{"compound": "Pd5Se2", "space_group": "C2/c", "method": "r2SCAN meta-GGA", "ΔE_f [eV atom⁻¹]": -0.2}